Simulation summary

tetragonal TiGe2 (I4/mmm, no. 139), constrained to the MoGe2 lattice by r2SCAN => electronic DOS in a window of about ±0.2 eV centered on the Fermi energy 0.801 states/eV per atom, Fermi velocity averaged over the Fermi surface 4.755 10⁵ m/s
rock-salt CdSe, +1.5% [001] uniaxial strain by PBEsol => electronic DOS in a window of about ±0.2 eV centered on the Fermi energy 0.300 states/eV per atom, Fermi velocity averaged over the Fermi surface 4.229 10⁵ m/s, total energy per atom referenced to zero strain 1.235 meV atom⁻¹, uniaxial stress σ (positive in tension) 1.325 GPa
orthorhombic Cd3SnSe3Te (Amm2, no. 38) by r2SCAN => electronic DOS in a window of about ±0.2 eV centered on the Fermi energy 0.137 states/eV per atom
tetragonal Mn3FePt2 (P4/mmm, no. 123) by PBEsol => electronic DOS in a window of about ±0.2 eV centered on the Fermi energy 0.780 states/eV per atom, spin polarisation of the electronic states near the Fermi level 31.02 %, largest local magnetic moment (spin contribution) 3.630 Bohr magnetons, orbital moment m_orb of the most strongly magnetic element 0.034 Bohr magnetons